DFT results

Task: estimate the vdW-DF2 result for Pb6SiC3 (#160).
Answer: formation energy from the elements 0.66 eV atom⁻¹